DFT results

MS-PBEl gives a neutral Te vacancy (site 1 of 2) in Cd₄HgS₃Te₂ (space group Cm) (30-atom cell, from the pure elements) (remark: doubtful: it includes the strain energy of another functional's geometry) a formation energy E_f of 1.73 eV. mBEEF gives neutral Pd on the Ir site (4-fold site) in Ga₄Ir₃PdY₂ (space group P4̄m2) (30-atom cell, from the pure elements) (remark: doubtful: it includes the strain energy of another functional's geometry) a formation energy E_f of -0.44 eV. N12 gives a neutral Cu vacancy in CaCu₂P₂ (space group I4/mmm) (25-atom cell, from the pure elements) a formation energy E_f of 0.18 eV. DFT (PBEsol) predicts that a neutral Ti vacancy (site 4 of 4) in Ru₂Ti₃ (space group P4/mmm) (40-atom cell, Ru-rich) has a formation energy E_f of 2.19 eV. r²SCAN+SOC predicts that a neutral Ga vacancy (site 1 of 2) in AlGa₃P₂Sb₂ (space group Amm2) (32-atom cell, from the pure elements) has a formation energy E_f of 2.57 eV. WC predicts that a neutral Ba interstitial in BaLa2O4 (space group Cmcm) (28-atom cell, from the pure elements) (remark: doubtful: it includes the strain energy of another functional's geometry) has a formation energy E_f of 4.36 eV. DFT (PBEsol) gives a neutral La vacancy in FeLa₂NaO₆ (space group R3̄) (30-atom cell, from the pure elements) a formation energy E_f of 12.39 eV. DFT (PBEsol) predicts that neutral Te on the Pb site in Cd₃PbSe₂Te₂ (space group Pm) (32-atom cell, from the pure elements) has a formation energy E_f of 1.81 eV. hybrid DFT (HSE06) gives neutral Mn on the Zr site in MnSb₂Sc₃Zr₃ (space group P6̄2m) (27-atom cell, from the pure elements) (remark: doubtful: it includes the strain energy of another functional's geometry) a formation energy E_f of -0.01 eV. DFT (PBEsol) gives a neutral Co vacancy (next to 12 Co) in Co₇Ta (space group Fm3̄m) (32-atom cell, Ta-rich) a formation energy E_f of 2.43 eV. PET-OMat-S (machine-learned potential) predicts that a neutral Ni vacancy in GeLaNi (space group P6₃/mmc) (24-atom cell, from the pure elements) has a formation energy E_f of 0.97 eV. hybrid DFT (HSE06) gives a neutral Ag vacancy (next to 12 Ag) in Ag₇Cu (space group Cmmm) (32-atom cell, Ag-rich) (remark: doubtful: it includes the strain energy of another functional's geometry) a formation energy E_f of 0.76 eV. DFT (r2SCAN) predicts that a neutral S vacancy in Ba4Bi2S (space group C2/m) (28-atom cell, from the pure elements) has a formation energy E_f of 4.91 eV. rev-vdW-DF2 predicts that a neutral Se vacancy (site 3 of 3) in AgCsPSe₃ (space group P2₁/c) (24-atom cell, from the pure elements) (remark: doubtful: it includes the strain energy of another functional's geometry) has a formation energy E_f of 0.70 eV. DFT (r2SCAN) gives a neutral Cl vacancy in a sheet of LuHCl (24-atom cell, from the pure elements) a formation energy E_f of 4.42 eV. hybrid DFT (HSE06) predicts that a neutral Al-on-P antisite (next to 4 In) in In6AlP2As5 (space group Cm) (42-atom cell, from the pure elements) (remark: doubtful: the cell isn't fully relaxed) has a formation energy E_f of 3.00 eV.